the reaction CH3NCH* + O* → CH3NC* + OH* on the Ru(0001) surface was studied in optB88-vdW//rev-vdW-DF2 (remark: the same calculation in rev-vdW-DF2 missed its lab check), where its transition-state energy relative to the separately adsorbed reactants equals 1.95 eV.
the reaction Mo(CH2CHCH2)Cp(CO)2* + H* → Mo(CH2CHCH2)(CO)2* + CpH* on Mo(110) precovered with 4.6 H per nm² (in-plane cell area 1.75 nm²) was studied in RPBE//rev-vdW-DF2 (remark: a bond is so stretched that an adsorbate may be little more than its pieces; an adsorbed state may be short-lived; the barrier may be far too high, as the path may not begin at the reactant's lowest pose; the barrier may be too low, as DFT didn't follow the whole path; DFT didn't follow the whole path), where its transition-state energy relative to the separately adsorbed reactants equals 3.05 eV.